DFT results

DFT (r2SCAN) predicts that HfNbZn6 (P4/mmm) has a g(E_F) of 0.45 per eV per atom.
r2SCAN+rVV10 gives Ba4GeSI2 (P2/m) a g(E_F) of 0.062 per eV per atom.
DFT (r2SCAN) predicts that Sc2Co2Si (Immm) has a g(E_F) of 0.50 per eV per atom.
DFT (r2SCAN) predicts that MnCo2 (Fd-3m) has a g(E_F) of 0.82 per eV per atom.
DFT (r2SCAN) predicts that Sc4PdPt2Au (R-3m) has a g(E_F) of 0.55 per eV per atom.
DFT (r2SCAN) predicts that Ca2MgNi16 (R3m) has a g(E_F) of 0.99 per eV per atom.
DFT (r2SCAN) predicts that Ti4W2In3C3 (C2/c) has a g(E_F) of 0.37 per eV per atom.
DFT (r2SCAN) gives ZrFe6Ga6 (Immm) a g(E_F) of 0.37 per eV per atom.